Computed values

With r2SCAN+rVV10 shifted to the HSE06 gap, we obtain for C15H15ClO6 [P2_1, #4] a n(0) of 1.66, an optical dielectric constant of 2.75, a 589 nm refractive index of 1.68, a long-wavelength Δn of 0.157, a birefringence Δn at 589 nm of 0.175 and an Abbe number Vd of 36.

Calculations on BaSc2F8 [C2/m, #12] with r2SCAN shifted to the HSE06 gap yield a n(0) of 1.59, an optical dielectric constant of 2.53, a 589 nm refractive index of 1.60, a long-wavelength Δn of 0.023, a birefringence Δn at 589 nm of 0.024 and an Abbe number Vd of 82.

Calculations on ZnIn2Po4 [I-4, #82] with r2SCAN+rVV10 shifted to the HSE06 gap yield a n(0) of 3.49, an optical dielectric constant of 12.2, a 589 nm refractive index of 4.74, a long-wavelength Δn of 0.134, a birefringence Δn at 589 nm of 0.192 and a photon energy hν at the 1 per micron onset of direct absorption of 0.71 eV.

Calculations on Fr2SrF4 [I4/mmm] with r2SCAN shifted to the HSE06 gap yield a n(0) of 1.53, an optical dielectric constant of 2.33, a 589 nm refractive index of 1.54, a long-wavelength Δn of 0.003, a birefringence Δn at 589 nm of 0.003 and an Abbe number Vd of 78.

Calculations on Ag2HgGeS4 [Pc] with r2SCAN shifted to the HSE06 gap yield a n(0) of 2.60, an optical dielectric constant of 6.75, a 589 nm refractive index of 2.84, a long-wavelength Δn of 0.053, a birefringence Δn at 589 nm of 0.119 and a photon energy hν at the 1 per micron onset of direct absorption of 1.59 eV.

Calculations on Cs2ZrP2 [Ibam, #72] with r2SCAN+rVV10 shifted to the HSE06 gap yield a n(0) of 2.51, an optical dielectric constant of 6.31, a 589 nm refractive index of 2.52, a long-wavelength Δn of 0.667, a birefringence Δn at 589 nm of 1.190 and a photon energy hν at the 1 per micron onset of direct absorption of 1.31 eV.

With r2SCAN+rVV10 shifted to the HSE06 gap, we obtain for K2Na3TlCl6 [C2/m, #12] a n(0) of 1.69, an optical dielectric constant of 2.86, a 589 nm refractive index of 1.72, a long-wavelength Δn of 0.020, a birefringence Δn at 589 nm of 0.021 and an Abbe number Vd of 32.

Calculations on SrCaFe2As2F2 [P4mm, #99] with r2SCAN shifted to the HSE06 gap yield a n(0) of 3.05, an optical dielectric constant of 9.28, a 589 nm refractive index of 4.04, a long-wavelength Δn of 0.863, a birefringence Δn at 589 nm of 1.924 and a photon energy hν at the 1 per micron onset of direct absorption of 1.18 eV.

With r2SCAN+rVV10 shifted to the HSE06 gap, we obtain for Cs2ScInI6 [Fm-3m, #225] a n(0) of 2.12, an optical dielectric constant of 4.48, a 589 nm refractive index of 2.29, a photon energy hν at the 1 per micron onset of direct absorption of 2.69 eV, a computed absorption threshold measured from the band-gap energy of 0.14 eV and a photon energy hν at the 10 per micron onset of direct absorption of 3.21 eV.

With r2SCAN+U shifted to the HSE06 gap, we obtain for KAlVF6 [Imma] a n(0) of 1.42, an optical dielectric constant of 2.01, a 589 nm refractive index of 1.43, a long-wavelength Δn of 0.016, a birefringence Δn at 589 nm of 0.019 and an Abbe number Vd of 80.

With r2SCAN shifted to the HSE06 gap, we obtain for HgPa2F9 [P6/mmm, #191] a n(0) of 2.89, an optical dielectric constant of 8.34, a 589 nm refractive index of 1.77, a long-wavelength Δn of 2.294, a birefringence Δn at 589 nm of 0.037 and a photon energy hν at the 1 per micron onset of direct absorption of 0.34 eV.

With r2SCAN shifted to the HSE06 gap, we obtain for ferroelectric CDP a n(0) of 1.53, an optical dielectric constant of 2.35, a 589 nm refractive index of 1.54, a long-wavelength Δn of 0.024, a birefringence Δn at 589 nm of 0.024 and an Abbe number Vd of 81. As measured, CsH2PO4 (P21/m) has a refractive index of 1.524 (at 589 nm, greatest principal value, optical microscopy).

With r2SCAN+rVV10 shifted to the HSE06 gap, we obtain for Rb2PbBr6 [Fm-3m] a n(0) of 2.08, an optical dielectric constant of 4.34, a 589 nm refractive index of 2.18, a photon energy hν at the 1 per micron onset of direct absorption of 1.46 eV, a computed absorption threshold measured from the band-gap energy of 0.46 eV and a photon energy hν at the 10 per micron onset of direct absorption of 2.26 eV.

Calculations on Ca2B8O15 [P-1] with r2SCAN shifted to the HSE06 gap yield a n(0) of 1.61, an optical dielectric constant of 2.60, a 589 nm refractive index of 1.63, a long-wavelength Δn of 0.114, a birefringence Δn at 589 nm of 0.143 and an Abbe number Vd of 31.

With r2SCAN shifted to the HSE06 gap, we obtain for KCu2NbS4 [Ama2] a n(0) of 2.36, an optical dielectric constant of 5.58, a 589 nm refractive index of 2.54, a long-wavelength Δn of 0.132, a birefringence Δn at 589 nm of 0.160 and an Abbe number Vd of 8.4.

With r2SCAN+rVV10 shifted to the HSE06 gap, we obtain for C24H30N4NiO2 [P-1, #2] a n(0) of 1.77, an optical dielectric constant of 3.13, a 589 nm refractive index of 1.82, a long-wavelength Δn of 0.202, a birefringence Δn at 589 nm of 0.234 and an Abbe number Vd of 18.

Calculations on C20H15OPS2 [P-1, #2] with r2SCAN+rVV10 shifted to the HSE06 gap yield a n(0) of 1.92, an optical dielectric constant of 3.68, a 589 nm refractive index of 2.02, a long-wavelength Δn of 0.259, a birefringence Δn at 589 nm of 0.380 and an Abbe number Vd of 10.

With r2SCAN shifted to the HSE06 gap, we obtain for Li3Rh2US6 [C2/m] a n(0) of 4.01, an optical dielectric constant of 16.0, a 589 nm refractive index of 2.35, a long-wavelength Δn of 1.369, a birefringence Δn at 589 nm of 0.968 and a photon energy hν at the 1 per micron onset of direct absorption of 0.64 eV.

Calculations on Ca5Al2Si2N8 [Pbcn, #60] with r2SCAN shifted to the HSE06 gap yield a n(0) of 2.12, an optical dielectric constant of 4.50, a 589 nm refractive index of 2.18, a long-wavelength Δn of 0.028, a birefringence Δn at 589 nm of 0.038 and an Abbe number Vd of 25.

Calculations on Li4RhOsO6 [C2, #5] with r2SCAN shifted to the HSE06 gap yield a n(0) of 2.30, an optical dielectric constant of 5.29, a 589 nm refractive index of 2.46, a long-wavelength Δn of 0.238, a birefringence Δn at 589 nm of 0.330 and a photon energy hν at the 1 per micron onset of direct absorption of 2.79 eV.

With r2SCAN shifted to the HSE06 gap + spin-orbit coupling, we obtain for Pa2O5 (protactinium(V) oxide) [C2/c, #15] a n(0) of 1.99, an optical dielectric constant of 3.97, a 589 nm refractive index of 2.03, a long-wavelength Δn of 0.109, a birefringence Δn at 589 nm of 0.113 and an Abbe number Vd of 35.

Calculations on K4NdEr3Se8 [R-3m, #166] with r2SCAN+rVV10 shifted to the HSE06 gap yield a n(0) of 2.29, an optical dielectric constant of 5.23, a 589 nm refractive index of 2.43, a long-wavelength Δn of 0.128, a birefringence Δn at 589 nm of 0.178 and a photon energy hν at the 1 per micron onset of direct absorption of 3.39 eV.

With r2SCAN+U shifted to the HSE06 gap, we obtain for Ruddlesden–Popper Sr4Cr3O10 a n(0) of 2.45, an optical dielectric constant of 6.02, a 589 nm refractive index of 2.90, a long-wavelength Δn of 0.575, a birefringence Δn at 589 nm of 1.308 and a photon energy hν at the 1 per micron onset of direct absorption of 2.42 eV.

Calculations on Tl2CaF4 [I4/mmm, #139] with r2SCAN shifted to the HSE06 gap yield a n(0) of 1.77, an optical dielectric constant of 3.13, a 589 nm refractive index of 1.81, a long-wavelength Δn of 0.010, a birefringence Δn at 589 nm of 0.008 and an Abbe number Vd of 29.